With DFT (r2SCAN), we obtain for CuGeZr4 (P4/mcc) a ħω_p (intraband, unscreened) of 3.00 eV, a minimum unscreened plasma energy over polarizations of 2.55 eV, an energy of the lowest-lying plasmon of 16.33 eV, a −ε′/ε″ (633 nm) of 0.11, a solar absorptance of an opaque sample of 41 % and a visible transmittance T_vis at a film thickness of 10 nm of 27 %. Calculations on SrLa2MgRh (P4/mmm) with DFT (r2SCAN) yield a ħω_p (intraband, unscreened) of 3.06 eV, a minimum unscreened plasma energy over polarizations of 2.55 eV, an energy of the lowest-lying plasmon of 10.11 eV, a −ε′/ε″ (633 nm) of 0.21, a solar absorptance of an opaque sample of 43 % and a visible transmittance T_vis at a film thickness of 10 nm of 33 %. With DFT (r2SCAN), we obtain for Cd2In2Li2PtRh (P-4m2) a ħω_p (intraband, unscreened) of 6.95 eV, a minimum unscreened plasma energy over polarizations of 6.76 eV, an energy of the lowest-lying plasmon of 11.65 eV, a −ε′/ε″ (633 nm) of 1.0, a solar absorptance of an opaque sample of 29 % and a visible transmittance T_vis at a film thickness of 10 nm of 47 %. With DFT (r2SCAN), we obtain for Pd2Sn9Sr3 (Immm) a ħω_p (intraband, unscreened) of 3.68 eV, a minimum unscreened plasma energy over polarizations of 3.48 eV, an energy of the lowest-lying plasmon of 12.40 eV, a −ε′/ε″ (633 nm) of 0.28, a solar absorptance of an opaque sample of 36 % and a visible transmittance T_vis at a film thickness of 10 nm of 21 %. With DFT (r2SCAN), we obtain for GaMnNiRh (F-43m) a ħω_p (intraband, unscreened) of 5.64 eV, an energy of the lowest-lying plasmon of 14.86 eV, a −ε′/ε″ (633 nm) of 0.03, a solar absorptance of an opaque sample of 44 %, a visible transmittance T_vis at a film thickness of 10 nm of 31 % and an average imaginary part of the interband relative permittivity (800–2500 nm) of 16. Calculations on ZrNiAl-type LaPdSn with DFT (r2SCAN) yield a ħω_p (intraband, unscreened) of 2.10 eV, a minimum unscreened plasma energy over polarizations of 1.67 eV, an energy of the lowest-lying plasmon of 12.97 eV, a solar absorptance of an opaque sample of 46 %, a visible transmittance T_vis at a film thickness of 10 nm of 24 % and a hyperbolic spectral bandwidth Δ(ħω) of 0.00 eV. With DFT (r2SCAN), we obtain for Ta3V8Ir (R3m) a ħω_p (intraband, unscreened) of 3.35 eV, a minimum unscreened plasma energy over polarizations of 3.23 eV, an energy of the lowest-lying plasmon of 21.29 eV, a solar absorptance of an opaque sample of 38 %, a visible transmittance T_vis at a film thickness of 10 nm of 13 % and a hyperbolic spectral bandwidth Δ(ħω) of 0.00 eV. With r²SCAN+rVV10, we obtain for CuSe6Ta2 (C2/m) a ħω_p (intraband, unscreened) of 2.17 eV, a minimum unscreened plasma energy over polarizations of 1.06 eV, an energy of the lowest-lying plasmon of 20.23 eV, a solar absorptance of an opaque sample of 63 %, a visible transmittance T_vis at a film thickness of 10 nm of 42 % and a hyperbolic spectral bandwidth Δ(ħω) of 0.38 eV.